Computed values

## (11$\bar{2}$0)-oriented rhombohedral Sr$_9$Ca$_{17}$BeO$_{27}$ surface in R3m, no. 160
r2SCAN results
E$_{surf}$: 1.4 J/m2